Crystal; Space group; Functional; ε_1 at 633 nm; Imaginary part of the dielectric constant at a wavelength of 633 nm
ordered Ag3In0.25Al0.75; P4/mmm, tetragonal; r²SCAN; -18; 12
LaCu2AlGe; P4/nmm, tetragonal; r²SCAN; 0.57; 15
Sc4Mg2Zr; Cmmm, orthorhombic; r²SCAN; -10; 15
Mg2RhTe; Cmcm, orthorhombic; r²SCAN; 5.2; 9.3
TlAgI3; P21/m, monoclinic; r²SCAN+rVV10; 2.0; 1.2
V5RhGe2; P-4m2, tetragonal; r²SCAN; -5.3; 30
Rh2PdSb; P4/mmm, tetragonal; r²SCAN; -5.3; 38
NiPd2Pt2; R-3m; r²SCAN; -16; 21
Ba2Pt3AuSn4; P-4m2, tetragonal; r²SCAN; -11; 16
NbAu8Al2; C2/m, monoclinic; r²SCAN; -8.1; 24
Mg2PtGe2; C2/m, monoclinic; r²SCAN; 4.9; 18
RhGa2; Pnma, orthorhombic; r²SCAN; 10; 19
Ba2AgIn3Sn4; P-4m2, tetragonal; r²SCAN; -0.61; 24
Co2Sn3; P63/mmc, hexagonal; r²SCAN; 1.2; 22
La3MgC4; C2/m, monoclinic; r²SCAN; 1.4; 12
Ti3Ta; Cmcm, orthorhombic; r²SCAN; 2.4; 27
Pt2Cu5Ge; Pbam; r²SCAN; -9.1; 16
GaZr4S8; R-3m, rhombohedral; r²SCAN+rVV10; 9.1; 3.6
TaRu2Be; Fm-3m, cubic; r²SCAN; 16; 18
L12 Fe3Ge; -; r²SCAN; -7.6; 23
LaZn2Sb2; P-3m1; r²SCAN+rVV10; 6.8; 16
RbNa6Hg4; P-6m2, hexagonal; r²SCAN; -11; 6.4
TiNbWZn; P4mm, tetragonal; r²SCAN; 2.6; 25
type-I clathrate NaBa3Si23; -; r²SCAN; 6.4; 5.7
Sr3Ir3Ga8; Immm; r²SCAN; -0.11; 17
Ru4IrGa5; P4/mmm, tetragonal; r²SCAN; 1.8; 6.6
FeIr3; P4/mmm, tetragonal; r²SCAN; -18; 38
TiPd6Ag; P4/mmm, tetragonal; r²SCAN; -7.4; 40
SrLaFe2O6; R32; r²SCAN+U; 4.4; 1.6
Cs2TlAg2Br7; I4/mmm, tetragonal; r²SCAN+rVV10; 0.18; 1.0
Ni5Zn2Ga; I4/mmm; r²SCAN; -9.9; 16
La2TiIr4Ga3; P-4m2; r²SCAN; 4.9; 18